Calculated properties

## Ta4SiC2 in Cmcm, element: Ta
r2SCAN, harmonic results
single-axis r.m.s. atomic displacement √⟨u²⟩ of Ta at T = 298 K (r2SCAN meta-GGA): 0.055 Å